When Pt at the Mg position (Pt(Mg)) in ilmenite-type magnesium metagermanate (1 in 8) is calculated with WC, the net spin moment of the cell is 2 μB and the largest spin moment on one atom is 1.308 μB.

We ran SOGGA on trigonal RhBa₆Sb₂ [#157] and found that its density of states within about 0.4 eV of the Fermi level is 0.845 states/eV per atom.

We ran GGA-PBEsol on orthorhombic Sc₅As₄Se [#71] and found that its lowest optical phonon at the zone centre (negative if imaginary) is 84.83 cm⁻¹.

We ran r2SCAN+D3(BJ)-ATM on In5N3P2 [R3m] and found that its density of states within about 0.2 eV of the Fermi level is 0.070 states/eV per atom.

We ran GGA-PBEsol on the (100) surface of ReGa3 [P42/mnm] (6.5 Å film) and found that its surface energy is 1.83 J/m².

We ran PET-OMat-S (machine-learned potential) on the orthorhombic NiPd₂(010) surface [#71] (9.2 Å film) and found that its surface energy is 1.74 J/m².

When Si substituting for P (site 5 of 5) in Ga5Al3P5As3 [Pm] (1 in 10) is calculated with BEEF-vdW (remark: doubtful: it includes the strain energy of another functional's geometry), the substitution energy is 1.30 eV.

When a neutral H interstitial defect (Hᵢ) in hexagonal Ir₃Ti₅ [#193] (32-atom cell, from the pure elements) is calculated with GGA-PBEsol, the formation energy is -0.86 eV.

When a neutral Cu vacancy defect (Vac(Cu)) (site 3 of 4) in tetragonal Cu₇Ir [#123] (32-atom cell) is calculated with r²SCAN, the mean outward shift of the defect site's first shell of neighbours is -0.026 Å and the largest shift of a host atom is 0.035 Å.

We ran optB88-vdW on Lu at the Y position (Lu(Y)) in monoclinic YBa₂B₂O₆Cl [#11] (1 in 4) (remark: doubtful: it includes the strain energy of another functional's geometry) and found that its substitution energy is 0.33 eV.

We ran r²SCAN on the (110) surface of Ba2LaAu [P4mm] (5.5 Å film) and found that its work function is 2.32 eV.

When the tetragonal Al₂Ni₂Y(100) surface [#139] (3.9 Å film) is calculated with HSE, the calculated band gap is 0.00 eV.